{"compound": "(110)-oriented B2CNi2Pr surface", "space_group": "I4/mmm, no. 139", "system": "spin-restricted", "method": "r2SCAN meta-GGA", "work function [eV]": 3.5}
{"compound": "NiIrSi", "space_group": "F-43m", "system": "(110) surface, no spin", "method": "r2SCAN meta-GGA", "work function [eV]": 5.0}
{"compound": "ZrTaB4", "space_group": "P6/mmm", "system": "(10-12) surface", "method": "r2SCAN meta-GGA", "work function [eV]": 4.3}
{"compound": "(100)-oriented Ba2Pd surface", "space_group": "P42/mnm, no. 136", "method": "r2SCAN meta-GGA", "work function [eV]": 2.0}
{"compound": "K6AlAs2", "space_group": "Ibam", "system": "(010) surface", "method": "r2SCAN meta-GGA", "work function [eV]": 2.3}
{"compound": "(101)-oriented F2O4TaV2 surface", "space_group": "P42/mnm, no. 136", "method": "r2SCAN meta-GGA", "work function [eV]": 3.8}
{"compound": "(10-10)-oriented C2Re2W surface", "space_group": "P63/mmc, no. 194", "method": "r2SCAN meta-GGA", "work function [eV]": 5.1}
{"compound": "ScPtAl", "space_group": "Pnma", "system": "(112) surface", "method": "r2SCAN meta-GGA", "work function [eV]": 4.1}